Computed values

- C1 Rh3 Y1 (Pm-3m): r2SCAN meta-GGA calculated energy gap 0.00 eV